Simulation summary

YSi [Pnma] | DFT (r2SCAN) | unscreened Drude plasma energy 3.59 eV | unscreened plasma energy (minimum over polarisation directions) 2.32 eV | energy of the lowest-lying plasmon 14.88 eV | solar absorptance α_s (opaque) 52 % | visible transmittance T_vis at a film thickness of 10 nm 31 % | width of the hyperbolic region 0.18 eV
Sc4Co2Ag intermetallic [R-3m] | DFT (r2SCAN) | elastic stiffness constant C11 116 GPa | elastic stiffness constant C12 59.9 GPa | elastic stiffness constant C13 56.6 GPa | elastic stiffness constant C33 112 GPa | elastic stiffness constant C44 46.6 GPa | elastic stiffness constant C14 15.0 GPa
FrPdPo [C2/m] | r2SCAN+rVV10 | density of states at the Fermi level with spin-orbit coupling 0.42 per eV per atom
Y2Mg3 intermetallic [P4/mmm] | DFT (r2SCAN) | magnetisation μ_0M 0.002 T | DOS spin polarization at E_F -4 %